Simulation summary

Within RPBE, theta-phase CuAl2, (101)[010] symmetric tilt GB, Ag on Cu site (area per solute atom of 0.92 nm²) (remark: not checked against measurements; a lower structure of the clean boundary exists) is found to have a segregation energy from a substitutional site in bulk CuAl2 (negative if bound) (most stable site) of -0.19 eV.